When interstitial Ar in ZrSi2 (Cmcm) (another low site, Ar takes a site of Si and pushes that atom out, Ar next to 2 Zr and 7 Si, host Si displaced off the lattice sites, 0.66 Å from the nearest ideal Si site) is calculated with r2SCAN, the shortest Ar-Zr distance is 2.47 Å and the shortest Ar-Si distance is 2.65 Å.